Calculated properties

- V3Mo2Rh in P4/mmm, (110) surface, 4.3 Å film: r²SCAN density of states within about 0.2 eV of the Fermi energy 1.242 states/eV per atom